First-principles data

Calculations on Hf6HgPb2 in P-62m, No. 189 with HISS yield a near-Fermi-level density of states (DOS, window half-width ≈ 0.4 eV) of 0.485 states/eV per atom.

With SG4, we obtain for a neutral P interstitial in In7NP3As3 in Imm2 (28-atom cell, from the pure elements) (remark: doubtful: it includes the strain energy of another functional's geometry) a ΔE_f of 2.30 eV.

Calculations on Co incorporated on the Mn sublattice (Co_Mn) in zinc-blende MnN in F-43m, No. 216 (on 1 of 16 sublattice sites) with TPSS (remark: doubtful: the average over energy may be far from the value at the Fermi level itself, and can even change the other way) yield a near-Fermi-level density of states (DOS, window half-width ≈ 0.4 eV) of 0.808 states/eV per atom.

Calculations on SrCaPd2CuGe3 in P1, No. 1 with HSE06 hybrid DFT yield an atomic volume of 20.5 Å3/atom.

Calculations on the (110) surface of SrCaSi in F-43m, No. 216 (thickness t = 10.4 Å) with r2SCAN meta-GGA yield a CBM depth below vacuum of 2.52 eV.

Calculations on Ti2PdN in P6_3/mmc, No. 194 with r2SCAN meta-GGA yield a cell parameter a of 2.967 angstrom, a cell parameter along the c axis of 13.29 angstrom, a density of 7.085 g/cm3, a nearest-neighbor distance averaged over all atoms of 2.245 angstrom and a minimum atomic pair distance r_min of 2.077 angstrom.

Calculations on P incorporated on the Se sublattice (P_Se) in Y2CdSe4 in I4_1/amd, No. 141 (on 1 of 16 sublattice sites) with DFT (PBEsol) (remark: doubtful) yield a total spin magnetic moment of the cell of 0.294 Bohr magnetons and a maximum local spin moment of 0.091 Bohr magnetons.

With HISS, we obtain for the (010) surface of TiVO4 in P21/m (9.2 Å film) a calculated band gap of 3.60 eV.